Calculated properties

r²SCAN with semicore states run on amorphous In-Ga-Zn-O (In:Ga:Zn = 2:1:1), O atom (bonded to 2 In and 2 Zn at 1.96 to 2.22 Å), non-defective cell, melt-quench realization 1 (remark: such values missed their lab check; a learned potential made the glass) finished: ¹⁷O quadrupolar coupling constant C_Q = -3.06 MHz
PBEsol run on C16 CuAl2, Co_Al (remark: it may have changed its form; not checked against measurements) finished: ΔEf at -2% biaxial strain in the (001) plane = -92 meV
scalar-relativistic r²SCAN run on an isolated pair of neutral Tc and Te atoms, lowest electronic state found finished: highest occupied molecular orbital (HOMO) energy at r = 0.8 Å = -3.43 eV, highest occupied molecular orbital (HOMO) energy at r = 0.9 Å = -4.49 eV, highest occupied molecular orbital (HOMO) energy at r = 1 Å = -4.98 eV, highest occupied molecular orbital (HOMO) energy at r = 1.1 Å = -4.88 eV, highest occupied molecular orbital (HOMO) energy at r = 1.2 Å = -4.49 eV, highest occupied molecular orbital (HOMO) energy at r = 1.3 Å = -3.81 eV
PBE0-D3(BJ)//ωB97X-D3(BJ) run on gas-phase ligand exchange Cu(Me-amd) + AlH3 → CuH + AlH2(Me-amd), Me-amd: N,N'-dimethylacetamidinate (remark: not checked against measurements) finished: ΔHTS (298 K, singlet, step 2 of 2, vs. separated reactants) = -232.7 kJ mol⁻¹
r²SCAN run on LiNbO3 (#161), LiNbO3-type crystal, 1D strain normal to (0001), transverse cell dimensions held constant (remark: past the first instability in r2SCAN) finished: true stress σ at a tensile strain of 12% = 21.1 GPa, true stress σ at a tensile strain of 15% = 23.9 GPa, true stress σ at a tensile strain of 16.5% = 24.5 GPa, true stress σ at a tensile strain of 18% = 24.4 GPa, true stress σ at a tensile strain of 21% = 23.9 GPa
HSE06 on r²SCAN geometries run on ScN (Fm-3m), slip by 1/2[110] on (001), between atomic planes 2.25 Å apart (remark: not checked against measurements) finished: unstable stacking-fault energy, relaxed only along the normal = 2559 mJ/m²
rev-vdW-DF2 run on IrF* dissociation to Ir* and F* on the Ir(111) surface (remark: this method puts whole depositions too far uphill) finished: ΔrE for separately adsorbed species = 1.38 eV
RPBE//rev-vdW-DF2 run on the reaction C2H5* → C2H4* + H* on Al-terminated RuAl(100) precovered with 9.3 Al per nm², 1.07 nm² cell finished: activation barrier relative to the adsorbed reactant = 1.67 eV, reverse activation energy relative to the separately adsorbed products = 0.97 eV, coverage-induced shift of the transition-state energy from its clean-surface value, both relative to the gas phase = 0.58 eV
HSE06 ΔSCF on r²SCAN+rVV10 geometries run on Si(100)-(2×1), with one Cl on each dimer atom, C atom (bonded to H, C and N; one of 2 alike) of intact adsorbed 1,3-dimethylimidazol-2-ylidene, coverage 0.85 per nm² (remark: not checked against measurements; a bond of the surface opens; less sure, as electrons probably drifted into a level that the hole pulls down) finished: core-level C 1s binding-energy shift (relative to C bonded to H, C and N in gaseous IMe) = 0.97 eV
ωB97M-V//ωB97X-D3(BJ) run on gas-phase F-loss channel [CuF(NH2)]⁺ → [Cu(NH2)]⁺ + F (remark: not checked against measurements; the double hybrid and the other functionals disagree; a ground state's spin is unsure) finished: reaction energy for dissociation at 0 K = 2.24 eV
r²SCAN+rVV10 with PBEsol's Born charges and ε∞ run on perovskite SrTiO3, (001) film clamped to the lattice of SrIrO3, space group Ima2, pseudocubic axes a ≤ b, single domain at 0 K and fixed strain (remark: this method missed its lab check; the cell is polar, so this may be a frozen ferroelectric's response; omits the quantum motion that keeps real SrTiO3 non-polar) finished: isotropic average of the static dielectric tensor = 172, static relative permittivity along the film normal = 217, zero-frequency relative permittivity along a = 150, static permittivity in the b direction = 150, total (ionic + electronic) dielectric constant in the c direction = 217
r²SCAN on r²SCAN+rVV10 geometries run on bare α-Al2O3(0001), Ta atom (bonded to 5 Cl, and to 3 O of the surface) of intact adsorbed TaCl5, coverage 0.73 per nm² (remark: less sure, as electrons probably drifted into a level that the hole pulls down) finished: Bader atomic charge q(Ta) in the core-hole final state, hole charge counted = 2.29 e, adsorbate's uptake of Bader electrons in response to core ionisation (overstates the charge transfer) = 0.55
B2GP-PLYP-D3(BJ)//ωB97X-D3(BJ) run on gas-phase dissociative ionization e⁻ + WCp(CO) → WCp⁺ + CO + 2 e⁻ (remark: not checked against measurements; a ground state's spin is unsure) finished: reaction threshold energy from thermochemistry at 0 K = 8.58 eV
transition-state theory on optB88-vdW//r²SCAN+rVV10 run on amorphous Si3N4 with 4.3 NH2 and 4.3 NH per 100 Å² of surface, reaction N-H* + Ru(PhEt)(Et-chd) → N-Ru(Et-chd)(PhEt·H)* (Ru(PhEt)(Et-chd) = (1-ethyl-1,4-cyclohexadiene)(ethylbenzene)ruthenium) at a full inhibitor layer of acetylacetone (enol) (bound by Hacac + NH2* → C5H7O2* + NH3; 3.4 per nm²), less one molecule per cell,, lateral cell area 1.16 nm², under 10 Pa of gas (remark: not checked against measurements; a higher saddle may lie on the way; its edge-sharing tetrahedra may be unusually reactive; one patch of a glass that a learned potential made; the product can fall back, so it assumes a further step that takes 1 s; the slab has a lower form; with estimated vibrations) finished: log10(net TOF / s⁻¹) at 150 °C, without competing reactions = -33.2, log10(net TOF / s⁻¹) at 250 °C, without competing reactions = -29.8, log10(net TOF / s⁻¹) at 350 °C, without competing reactions = -27.6
B2GP-PLYP-D3(BJ)//ωB97X-D3(BJ) run on the gas-phase dissociative electron attachment e⁻ + i-Si4H10 → Si(SiH3)3⁻ + H (remark: not checked against measurements) finished: reaction threshold energy from thermochemistry at 0 K = 1.11 eV
r²SCAN-D4//ωB97X-D3(BJ) run on dissociative electron capture by gaseous VOCl to give VO + Cl⁻ (remark: not checked against measurements) finished: reaction threshold energy from thermochemistry at 0 K = 0.70 eV